| crystal | system | theory | remark | result |
|---|---|---|---|---|
| α-cristobalite SiO2(101) with 4.9 Cl per nm² | reaction MoOCl4 → MoOCl4* (with its Mo=O added across a bond of the surface's Si, which opens), 1.63 nm² cell | ωB97M-V//r2SCAN+rVV10 | not checked against measurements | reaction energy (from the separated reactants to the adsorbed products) 1.81 eV |
| bare Cu(111) surface | reaction CoCp(CO)2 → C7H4CoO2* + H* (by C-H scission; CoCp(CO)2 = dicarbonyl(cyclopentadienyl)cobalt), 0.88 nm² cell | optB88-vdW//r2SCAN+rVV10 | not checked against measurements | reaction energy (from the separated reactants to the adsorbed products) -0.52 eV |
| wurtzite CoO(0001) with 5.7 bridging OH per nm² (a model of cobalt's native oxide) | reaction C4H9O3P* + H* → C4H10 + O3P* at a full inhibitor layer of butylphosphonic acid (bound by BuPO3H2 → PC4H10O3* + H*; 2.8 per nm²), 1.40 nm² cell | rev-vdW-DF2//r2SCAN+rVV10 | r2SCAN+rVV10 missed its lab check on layers' densities and losses; a product that is written as adsorbed lies loose; other bonds change too; this method nearly closes the oxide's gap | reaction energy (to the adsorbed products) 1.23 eV; reaction energy (to the separated products) 1.68 eV; desorption energy of the gaseous product 0.44 eV |
| amorphous MoO3 with 4.1 OH per nm² (a model of molybdenum's native oxide) | reaction [C5H4N]H* + MoCl5 → [C5H4N]MoCl4* + HCl at a full inhibitor layer of pyridine (bound by pyridine → C5H4N* + H*; 2.0 per nm²), less one molecule per cell,, 1.46 nm² cell | rev-vdW-DF2//r2SCAN+rVV10 | not checked against measurements; one patch of a glass that a learned potential made | reaction energy (from the separated reactants to the adsorbed products) 0.21 eV; reaction energy (from the separated reactants to the separated products) 0.79 eV |
| hydroxylated monoclinic HfO2(-111) surface with 2.3 terminal and 2.3 bridging OH groups per nm² | reaction [C4H9S]* + HfCl4 → Cl* + [C4H9S]HfCl3* at a full inhibitor layer of butanethiol (bound by BuSH + OH* → C4H9S* + H2O; 3.8 per nm²), 1.31 nm² cell | ωB97M-V//r2SCAN+rVV10 | not checked against measurements | reaction energy (from the separated reactants to the separated products) 0.56 eV |
| bare W(110) | reaction Mo(PhEt)2 → C16H19Mo* + H* (by C-H scission; Mo(PhEt)2 = bis(ethylbenzene)molybdenum) at a full inhibitor layer of butanethiol (bound by BuSH → C4H9S* + ½ H2; 6.1 per nm²), less one molecule per cell,, 1.48 nm² cell | rev-vdW-DF2//r2SCAN+rVV10 | not checked against measurements; a structure isn't fully relaxed; the reference layer relaxed to a lower form | reaction energy (from the separated reactants to the adsorbed products) 1.09 eV |
| bare Ru(0001) surface | reaction Ru(tmm)(CO)3 → Ru(tmm)(CO)2* + CO* (Ru(tmm)(CO)3 = tricarbonyl(trimethylenemethane)ruthenium) at a full inhibitor layer of p-toluidine (bound by toluidine → C7H8N* + ½ H2; 1.9 per nm²), 1.57 nm² cell | optB88-vdW//r2SCAN+rVV10 | not checked against measurements; the inhibitors move aside, over an unknown barrier | reaction energy (from the separated reactants to the adsorbed products) -1.27 eV |
| pristine (100) surface of TiN | reaction CoCp2 → C10H9Co* + H* (by C-H scission, with the H going to the surface's N; CoCp2 = bis(cyclopentadienyl)cobalt), 1.16 nm² cell | r2SCAN+rVV10 | not checked against measurements | reaction energy (from the separated reactants to the adsorbed products) -0.02 eV |
| amorphous Ta2O5 surface bearing 4.7 OH groups per nm² | reaction Ru(tmm)(CO)3 → Ru(tmm)(CO)2* + CO (Ru(tmm)(CO)3 = tricarbonyl(trimethylenemethane)ruthenium) at a full inhibitor layer of butylphosphonic acid (bound by BuPO3H2 + OH* → PC4H10O3* + H2O; 4.7 per nm²), less one molecule per cell,, 1.27 nm² cell | optB88-vdW//r2SCAN+rVV10 | not checked against measurements; a surface atom is drawn up, over an unknown barrier; one patch of a glass that a learned potential made; the reference layer relaxed to a lower form; the slab has a lower form | reaction energy (from the separated reactants to the separated products) 2.22 eV |
| (OH + H)/Si(100)-(2×1) (1 OH and 1 H per dimer, all OH on the same side of the row) | reaction O-H* + HfCp(NMe2)3 → O-Hf(C5H5)(NMe2)2* + HNMe2 (HfCp(NMe2)3 = (cyclopentadienyl)tris(dimethylamido)hafnium), 1.18 nm² cell | optB88-vdW//r2SCAN+rVV10 | not checked against measurements | reaction energy (from the separated reactants to the adsorbed products) -1.95 eV; reaction energy (from the separated reactants to the separated products) -1.42 eV; reaction energy (from the separated reactants to the separated products, with the surface annealed) -1.67 eV; desorption energy of the gaseous product 0.53 eV |
| hydroxylated (-111) surface of monoclinic ZrO2, with 4.5 bridging OH groups per nm² | reaction [C2H3O2]* + HfCl4 → Cl* + [C2H3O2]HfCl3* at a full inhibitor layer of acetic acid (bound by AcOH + OH* → C2H3O2* + H2O; 4.5 per nm²), less one molecule per cell,, 1.33 nm² cell | optB88-vdW//r2SCAN+rVV10 | not checked against measurements; in the adsorbed product the ligand only bridges to the surface | reaction energy (from the separated reactants to the adsorbed products) -2.38 eV |
| bare Mo(110) surface | reaction MoO2Br2 → MoO2Br* + Br* at a full inhibitor layer of butanethiol (bound by BuSH → C4H9S* + ½ H2; 5.9 per nm²), 1.54 nm² cell | r2SCAN+rVV10 | not checked against measurements; other bonds change too; the inhibitors move aside, over an unknown barrier | reaction energy (from the separated reactants to the adsorbed products) -2.53 eV |